Compound & Space group & System & Functional & Remark & Result \\
\hline
AuInO & No. 123 & - & MACE-MPA-0 (machine-learned potential) & doubtful: the cell is unstable against strain in DFT & c$_{11}$ 130.2 GPa; c$_{12}$ 114.6 GPa; c$_{13}$ 84.10 GPa; c$_{33}$ 132.2 GPa; c$_{44}$ 1.02 GPa \\
Pb$_{2}$SrSi$_{2}$ & No. 164 & - & MACE-MPA-0 (machine-learned potential) & - & c$_{11}$ 57.15 GPa; c$_{12}$ 56.38 GPa; c$_{13}$ 30.47 GPa; c$_{33}$ 49.74 GPa; c$_{44}$ 24.39 GPa \\
InSbSTe$_{2}$ & No. 160 & - & PBE+D3(BJ) & doubtful: the cell is unstable against strain in DFT & c$_{11}$ 67.10 GPa; c$_{12}$ 44.41 GPa; c$_{13}$ 26.31 GPa; c$_{33}$ 37.49 GPa; c$_{44}$ -1.65 GPa \\
GaAlP2 & P3m1 & - & DFT (PBE) & doubtful & c$_{11}$ 149.6 GPa; c$_{12}$ 51.07 GPa; Hill-averaged Poisson ratio 0.249; longitudinal wave velocity of the polycrystalline aggregate 6.737 km/s \\
SnZnO$_{2}$ & No. 99 & - & optB88-vdW & - & c$_{11}$ 89.98 GPa; c$_{12}$ 85.38 GPa; c$_{13}$ 7.56 GPa; c$_{33}$ 12.52 GPa; c$_{44}$ -7.56 GPa \\
NaCuRe2O8 & I-4 & - & SevenNet-l3i5 (machine-learned potential) & - & c$_{11}$ 34.49 GPa; c$_{12}$ 46.10 GPa; c$_{13}$ 38.63 GPa; c$_{33}$ 41.90 GPa; c$_{44}$ -5.97 GPa \\
Ru2NbN3 & P-3m1 & - & SevenNet-0 (machine-learned potential) & doubtful: it relaxed to a cell whose proportions differ from the given one's by over 8% & c$_{11}$ 499.2 GPa; c$_{12}$ 469.1 GPa; c$_{13}$ 233.3 GPa; c$_{33}$ 331.1 GPa; c$_{44}$ -39.39 GPa \\
MgBaOS & No. 160 & - & MACE-MPA-0 (machine-learned potential) & - & c$_{11}$ -124.9 GPa; c$_{12}$ 245.3 GPa; c$_{13}$ 32.31 GPa; c$_{33}$ 107.2 GPa; c$_{44}$ -3.71 GPa \\
ScLuY$_{2}$O$_{6}$ & No. 156 & - & SevenNet-0 (machine-learned potential) & - & c$_{11}$ 236.7 GPa; c$_{12}$ 168.2 GPa; c$_{13}$ 108.4 GPa; c$_{33}$ 176.2 GPa; c$_{44}$ 69.20 GPa \\
Al$_{4}$CoMo & No. 166 & - & EAM (force field) & doubtful: it relaxed to a cell whose proportions differ from the given one's by over 8% & c$_{11}$ 80.01 GPa; c$_{12}$ 88.87 GPa; c$_{13}$ 88.23 GPa; c$_{33}$ 118.5 GPa; c$_{44}$ 38.95 GPa \\
NaClF$_{2}$ & No. 166 & - & PET-MAD-S 1.6 (machine-learned potential) & doubtful: the cell is unstable against strain in DFT & c$_{11}$ -34.62 GPa; c$_{12}$ 69.62 GPa; c$_{13}$ 23.00 GPa; c$_{33}$ 134.5 GPa; c$_{44}$ -33.96 GPa \\
SnO & Fm-3m & on the lattice of NiO & PET-OMat-S (machine-learned potential) & - & c$_{11}$ 898.7 GPa; c$_{12}$ 104.1 GPa; c$_{44}$ -434.6 GPa \\